- FeCo2PdNi4 [P-4m2], point defect Fe_Pd^0, 32-atom cell, from the pure elements: DFT (PBEsol) formation energy E_f -0.1 eV
- Pt4InP [P4/mmm], point defect Pt_In^0, 24-atom cell, from the pure elements: vdW-DF-C09 (remark: doubtful: it includes the strain energy of another functional's geometry) formation energy E_f 1.9 eV
- ordered Sn0.0625Si0.9375 [Cm], point defect Vac_Si^0 (site 11 of 15), 48-atom cell, Sn-rich: DFT-LDA (remark: doubtful: it includes the strain energy of another functional's geometry) formation energy E_f 1.6 eV
- Mo2Ru3Si3Ge2 [P2/m], neutral Si vacancy (next to 2 Ge, 2 Mo, 6 Ru and 4 Si), 30-atom cell, from the pure elements: PET-MAD-S 1.6 (machine-learned potential) formation energy E_f 2.2 eV
- Ti4MoC4N [R-3m], point defect N_i^0, 40-atom cell, from the pure elements: DFT (PBEsol) formation energy E_f 3.9 eV
- Ca5VO6 [C2/m], point defect Va_Ca^0 (site 1 of 3), 36-atom cell, from the pure elements: HSE06 hybrid DFT (remark: not the ground state; doubtful: it includes the strain energy of another functional's geometry) formation energy E_f 3.4 eV
- Fe7NiB4 [Amm2], point defect Vac_B^0, 36-atom cell, from the pure elements: r2SCAN meta-GGA formation energy E_f 1.4 eV
- Sc4Sb3Se [Cmmm], point defect H_i^0, 32-atom cell, from the pure elements: DFT (PBEsol) formation energy E_f 0.5 eV
- Sc4AuZnGa2 [R-3m], point defect Vac_Ga^0, 32-atom cell, from the pure elements: PET-OMAD-S (machine-learned potential) formation energy E_f 1.9 eV
- La2PbI2 [P-3m1], point defect Vac_Pb^0, 35-atom cell, from the pure elements: PBEsol+D3(BJ) (remark: doubtful: it includes the strain energy of another functional's geometry) formation energy E_f 2.8 eV
- ordered InSe0.5S0.5 [P63mc], point defect Vac_Se^0 (site 1 of 2), 48-atom cell, from the pure elements: rVV10 formation energy E_f 2.0 eV
- Cr8Co [I4/mmm], point defect C_i^0, 27-atom cell, Co-rich: DFT (PBEsol) formation energy E_f 0.3 eV
- Ti2Sn2SSe7 [P1], neutral Se vacancy (site 2 of 5), 36-atom cell, from the pure elements: PET-OMat-S (machine-learned potential) (remark: doubtful: it includes the strain energy of another functional's geometry) formation energy E_f 0.1 eV
- HfNb3C2N2 [Cm], point defect C_N^0 (next to 2 Hf and 4 Nb), 32-atom cell, from the pure elements: DFT (PBEsol) formation energy E_f 1.7 eV
- SrMg2Au4Al [R-3m], point defect Al_i^0, 32-atom cell, from the pure elements: DFT (PBEsol) formation energy E_f 0.3 eV
- Zr4ZnC2Bi [P-6m2], neutral C vacancy, 32-atom cell, from the pure elements: PET-OMAD-S (machine-learned potential) formation energy E_f 2.9 eV
- ScRhCuSi2 [I-4m2], neutral Si-on-Rh antisite, 25-atom cell, from the pure elements: SevenNet-0 (machine-learned potential) formation energy E_f 2.0 eV
- La3ZrSb5 [P63/mcm], point defect Vac_Sb^0 (7-fold site), 36-atom cell, from the pure elements: r2SCAN+rVV10 formation energy E_f 2.1 eV
- Ba2ScPbO6 [Fm-3m], point defect Vac_Ba^0, 30-atom cell, from the pure elements: r2SCAN+rVV10 formation energy E_f 10.7 eV
- TiNbMo14 [Cmmm], neutral Nb-on-Mo antisite (site 1 of 6), 32-atom cell, from the pure elements: PET-OMAD-S (machine-learned potential) formation energy E_f -0.2 eV
- K2Sc2Bi2Se [I4/mmm], point defect Vac_Se^0, 35-atom cell, from the pure elements: r2SCAN meta-GGA formation energy E_f 3.7 eV
- GeSi8C3 [Pmm2], point defect Vac_Si^0 (site 2 of 5), 48-atom cell, from the pure elements: r2SCAN meta-GGA formation energy E_f 1.0 eV
- Y3Sc5N8 [Pm], point defect Y_Sc^0 (site 3 of 5), 32-atom cell, from the pure elements: AM05 (remark: doubtful: it includes the strain energy of another functional's geometry) formation energy E_f 0.4 eV
- MgCd2SSe2 [Immm], point defect Vac_Mg^0, 30-atom cell, from the pure elements: SevenNet-l3i5 (machine-learned potential) formation energy E_f 3.3 eV
- Sc3PdGa5 [P31m], neutral Sc vacancy, 27-atom cell, from the pure elements: HSE06 hybrid DFT (remark: doubtful: it includes the strain energy of another functional's geometry) formation energy E_f 3.4 eV
- ordered Mg0.25Zn0.75S0.25Se0.75 [Cm], point defect Vac_Mg^0, 32-atom cell, from the pure elements: TM (remark: doubtful: it includes the strain energy of another functional's geometry) formation energy E_f 4.9 eV
- Cd7SnS2Se6 [P1], point defect Vac_S^0 (next to 4 Cd and 2 Sn), 32-atom cell, from the pure elements: PET-OMAD-S (machine-learned potential) formation energy E_f 1.9 eV
- Sr2Mg3GaSn4 [P-4m2], neutral Sr-on-Mg antisite (5-fold site), 30-atom cell, from the pure elements: HSE06 hybrid DFT (remark: doubtful: it includes the strain energy of another functional's geometry) formation energy E_f 0.7 eV
- ordered SnPtS0.5Se3.5 [P1], point defect Vac_Pt^0 (next to 6 Se), 36-atom cell, from the pure elements: r2SCAN+rVV10 formation energy E_f 3.4 eV
- Sc3NbPd12 [P4/mmm], neutral Sc-on-Pd antisite (site 1 of 5), 32-atom cell, from the pure elements: r2SCAN+D3(BJ)-ATM formation energy E_f 1.1 eV
- Hf4Zr3N7 [C2/m], point defect Zr_Hf^0 (site 2 of 2), 42-atom cell, from the pure elements: DFT (PBEsol) formation energy E_f -0.1 eV
- ordered Ta0.5Nb0.5As1.25P0.75 [Cm], point defect Vac_As^0 (next to 2 Nb, 3 P and 1 Ta), 36-atom cell, from the pure elements: r2SCAN meta-GGA formation energy E_f 3.0 eV